We ran MACE-MPA-0 (machine-learned potential) on V substituting for Ti in Ti2NbMn3 (P4/mmm) (1 in 8) and found that its substitution energy E_sub is -0.08 eV.